Computed values

| compound | space group | case | functional | result |
|---|---|---|---|---|
| In3Ga3AlSb7 | R3m | -3% uniaxial strain along [0001] | PBE | cell parameter a 4.557 angstrom; unit cell dimension c 75.34 angstrom; ρ 5.267 g/cc; average nearest-neighbor distance ⟨d_NN⟩ 2.707 angstrom; shortest Ga nearest-neighbour distance 2.652 angstrom; maximum distance from Ga to its first-shell neighbors 2.743 angstrom |
| tetragonal ordered Sc0.5In0.5N | P4/mmm, tetragonal | +1% uniaxial strain along [001] | LDA | cell parameter a 3.178 angstrom; unit cell dimension c 4.606 angstrom; ρ 6.702 g/cc; average nearest-neighbor distance ⟨d_NN⟩ 2.247 angstrom; shortest N nearest-neighbour distance 2.247 angstrom; maximum distance from N to its first-shell neighbors 2.303 angstrom |
| BaSrTi2O6 | P4/mmm | -1.5% biaxial strain in the (001) plane | PBEsol | cell parameter a 5.492 angstrom; unit cell dimension c 3.977 angstrom; ρ 5.767 g/cc; average nearest-neighbor distance ⟨d_NN⟩ 2.112 angstrom; shortest O nearest-neighbour distance 1.942 angstrom; maximum distance from O to its first-shell neighbors 1.989 angstrom |
| trigonal Ga4Al4P7As | P3m1, trigonal | -1% uniaxial strain along [0001] | PBEsol | cell parameter a 3.874 angstrom; unit cell dimension c 25.19 angstrom; ρ 3.442 g/cc; average nearest-neighbor distance ⟨d_NN⟩ 2.361 angstrom; shortest P nearest-neighbour distance 2.347 angstrom; maximum distance from P to its first-shell neighbors 2.366 angstrom |